DFT results

We ran r²SCAN+rVV10 on C16H11NOS2 (P-1) and found that its nitrogen 2p occupation number per atom is 3.5, its N 2p-band center vs. VBM (occupied states) is -3.31 eV, its sulfur 3p occupation number per atom is 3.7 and its S 3p-band center vs. VBM (occupied states) is -3.06 eV. When CaSrTl2F6 (P21/c) is calculated with r2SCAN meta-GGA, the thallium 6s occupation number per atom is 1.9, the Tl 6s-band center vs. VBM (occupied states) is -2.09 eV, the thallium 6p occupation number per atom is 0.4, the Tl 6p-band center vs. VBM (occupied states) is -2.32 eV, the fluorine 2p occupation number per atom is 5.7 and the F 2p-band center vs. VBM (occupied states) is -2.03 eV. We ran r2SCAN meta-GGA on Ru4FeHf5 (P4/mmm) and found that its hafnium 5d occupation number per atom is 2.9, its occupied Hf 5d band centre relative to E_F is -2.88 eV, its iron 3d occupation number per atom is 6.9, its occupied Fe 3d band centre relative to E_F is -1.64 eV, its ruthenium 4d occupation number per atom is 7.4 and its occupied Ru 4d band centre relative to E_F is -2.83 eV. We ran r2SCAN meta-GGA on Ga2Ca5P6 (Pbam) and found that its gallium 4s occupation number per atom is 1.1, its Ga 4s-band center vs. VBM (occupied states) is -7.79 eV, its gallium 4p occupation number per atom is 2.0, its phosphorus 3p occupation number per atom is 4.4 and its P 3p-band center vs. VBM (occupied states) is -2.55 eV.